Benchmark for Cs2KLuCl6 (Fm-3m)

Lattice constant a
- calculated, r2SCAN: 11.09 Å
- calculated, HSE06: 11.2 Å
- measured: 11.027 Å (elpasolite (cubic K2NaAlF6 type), powder X-ray diffraction)